Formula, Space group, Functional, Remark, Bulk elastic modulus [GPa]
NaAsSe3, "C2/m, #12", DFT-PBEsol, -, 23
ordered NbSe0.75S0.25, "P-6m2, #187", DFT-PBEsol, -, 161
CdCo3Ge2, "P6/mmm, #191", MACE-MPA-0 (machine-learned potential), -, 133
Ni4Ag, R-3m, DFT-PBEsol, -, 194
LiLa2RuO6, "C2/m, #12", SevenNet-l3i5 (machine-learned potential), not the ground state, 92
MgMnSn, P4/nmm, PET-OMat-S (machine-learned potential), -, 38
Al2InB2As5, Cm, DFT-PBEsol, -, 85
Rb2PdAsP, "P21/m, #11", DFT-PBEsol, -, 22